We ran r2SCAN on low-density a-InGaZnO4 containing one V_O, ρ = 5.53 g cm⁻³ (mean over O sites bonded to 1 In + 1 Ga + 1 Zn) (remark: a learned potential made the glass; not checked against measurements) and found that its site energy relative to the O-site mean in charge state +2 is 0.04 eV.